DFT results

intermetallic Au<sub>2</sub>In<sub>2</sub>Sn (space group #156) was studied in GGA-PBEsol, where its enthalpy of formation equals -0.06 eV per atom. Within r²SCAN, intermetallic PdAl (space group #62) is found to have a density of states within about 0.4 eV of the Fermi energy of 0.249 states/eV per atom. Within MACE-MPA-0 (machine-learned potential), tetragonal CoFeMn4Ge2 (space group P-4m2, No. 115) (superlattice with a 1 + 1 repeat) is found to have a Hill shear modulus of 78.91 GPa, a Young's modulus E in the Hill approximation of 198.8 GPa, a Voigt-Reuss-Hill Poisson ratio ν<sub>VRH</sub> of 0.260, a longitudinal sound velocity v<sub>l</sub> (polycrystalline) of 5.383 km s⁻¹, a v<sub>t</sub> (polycrystal) of 3.067 km s⁻¹ and a Debye temperature from elastic wave velocities of 444.9 K. Within optB88-vdW, YLuH<sub>2</sub>ClI<sub>3</sub> (space group #156) (superlattice with a 2 + 2 repeat) is found to have a conduction-band effective mass of 1.19 mₑ. scandium gallium niobium oxide (ScGaNb<sub>2</sub>O<sub>8</sub>) (space group #2) (superlattice with a 2 + 2 repeat) was studied in HSE06+BSE, where its E<sub>B</sub> of the lowest-lying direct exciton equals 0.549 eV, its spectral position of the lowest-energy bright exciton equals 4.477 eV and its refractive index at λ = 589 nm from the Bethe–Salpeter equation equals 2.334. Within optB86b-vdW, copper silver aluminum oxide (CuAgAl<sub>2</sub>O<sub>4</sub>) (space group #166) (superlattice with a 2 + 2 repeat) (remark: doubtful: it includes the strain energy of another functional's geometry) is found to have an enthalpy of formation of -2.23 eV per atom. Within GGA-PBEsol, ZrSnS<sub>2</sub>Se<sub>2</sub> (space group #9) is found to have a calculated bandgap energy of 0.00 eV. yttrium ruthenium zinc carbide (Y<sub>2</sub>RuZnC) (space group #123) was studied in WC, where its density of states within about 0.4 eV of the Fermi energy equals 0.393 states/eV per atom.